Within r2SCAN meta-GGA, Rh2Ge (Fm-3m) is found to have a formation energy of -0.41 eV/atom. Pd2Ca3Ba2 (C2/m) was studied in r2SCAN meta-GGA, where its formation energy equals -0.40 eV/atom. Within r²SCAN+rVV10, VTlLi2Se4 (I-42m) is found to have a formation energy of -0.90 eV/atom. Within r2SCAN meta-GGA, AlFePt2 (I4/mmm) is found to have a formation energy of -0.69 eV/atom.